Computed values

r²SCAN+rVV10 gives Sc-doped polar orthorhombic ZrO₂ (Pca2₁) with Sc on 12.5% of cation sites and charge-compensating vacancies on 3.12% of O sites ((001) film at -2% biaxial strain, one quasi-random Zr28Sc4O62 cell) (remark: the polar phase is strongly distorted) a mean Born effective charge on Sc atoms of 3.96 e, a mean Born effective charge on Zr atoms of 5.34 e and a mean Born effective charge on O atoms of -2.67 e.